Simulation summary

Pr2Mn2O3Se2 (I4/mmm), at 300 K; DFT (r2SCAN); median speed (heat carriers along the best direction) 2.2 km/s; median lifetime (heat carriers along the best direction) 1.1 ps
NaErS2 (R-3m), at 300 K; DFT (r2SCAN); median speed (heat carriers along the best direction) 1.6 km/s; median lifetime (heat carriers along the best direction) 8.8 ps
orthorhombic Al2BaSe4 (No. 66), T/K = 300; r2SCAN+rVV10; median speed (heat carriers along the worst direction) 1.3 km/s; median lifetime (heat carriers along the worst direction) 17 ps
triclinic NbSe2Cl2 (No. 2), T/K = 600; r2SCAN+rVV10; median speed (heat carriers along the best direction) 2.5 km/s; median lifetime (heat carriers along the best direction) 8.5 ps
monoclinic IrAgCl6 (No. 5), T/K = 300; r2SCAN+rVV10; median speed (heat carriers along the worst direction) 0.94 km/s; median lifetime (heat carriers along the worst direction) 12 ps
orthorhombic CuYO3 (No. 62), T/K = 300; DFT (r2SCAN); median speed (heat carriers along the worst direction) 2.2 km/s; median lifetime (heat carriers along the worst direction) 13 ps
monoclinic Sc5RbTe8 (No. 12), T/K = 300; r2SCAN+rVV10; median speed (heat carriers along the worst direction) 0.92 km/s; median lifetime (heat carriers along the worst direction) 11 ps
hexagonal Mo3WTe2S6 (No. 187), T/K = 300; r2SCAN+rVV10; median speed (heat carriers along the best direction) 2.6 km/s; median lifetime (heat carriers along the best direction) 38 ps
α-quartz-type boron phosphate, T/K = 300; DFT (r2SCAN); median speed (heat carriers along the worst direction) 3.2 km/s; median lifetime (heat carriers along the worst direction) 5.8 ps
tetragonal Zn2HgMg2Se5 (No. 119), T/K = 300; r2SCAN+rVV10; median speed (heat carriers along the best direction) 1.5 km/s; median lifetime (heat carriers along the best direction) 7.6 ps
Ba2FeInO5 (Cmc21), at 300 K; r2SCAN+U; median speed (heat carriers along the worst direction) 2.1 km/s; median lifetime (heat carriers along the worst direction) 15 ps
tetragonal MnRbSb (No. 129), T/K = 300; r2SCAN+rVV10; median speed (heat carriers along the best direction) 1.3 km/s; median lifetime (heat carriers along the best direction) 16 ps